Computed values

Formula  Symmetry  Theory  Formation energy [eV per atom]
orthorhombic CaAl$_{2}$HfO$_{6}$  Pbcn  DFT (r2SCAN)  -3.5
tetragonal TlAgMoS$_{4}$  I$\bar{4}$  r2SCAN+rVV10  -0.5
orthorhombic TlInSiF$_{6}$  Cmme  r2SCAN+rVV10  -2.8
monoclinic BaNi$_{2}$HfO$_{6}$  Pm  r2SCAN+U  -2.1
cubic Ti$_{12}$Fe$_{12}$N$_{5}$  F$\bar{4}$3m  DFT (r2SCAN)  -0.8
triclinic VO$_{2}$F  P1  SCAN  -2.7
UZrMo4  R3m  DFT (r2SCAN)  0.2
Ag2CuSbO4  P1  r2SCAN+rVV10  -0.9
cubic YAu$_{3}$P$_{2}$  Fd$\bar{3}$m  r2SCAN+rVV10  -0.5
trigonal CaBi$_{2}$ZrS$_{6}$  P$\bar{3}$m1  DFT (r2SCAN)  -1.2
rhombohedral MgSn$_{2}$Sb$_{2}$  R$\bar{3}$m  r2SCAN+rVV10  -0.1
orthorhombic MnNb$_{4}$Te$_{4}$  Ibam  r2SCAN+rVV10  -0.5